Computed values

OsAl2B2 (osmium aluminum boride) (P4/mbm, No. 127) by r²SCAN => average volume per atom 10 A^3/atom
LaBi2O4Cl (P4/mmm), +1% biaxial strain in the (001) plane by HISS => strong-absorption onset (α = 10 μm⁻¹) 4.291 eV, optical reflectance for 589 nm light 14.47 %, refractive index n (λ = 589 nm) 2.228, absorption index k at 589 nm 0.000, refractive index n (λ = 193 nm) 2.810, absorption index k at 193 nm 1.033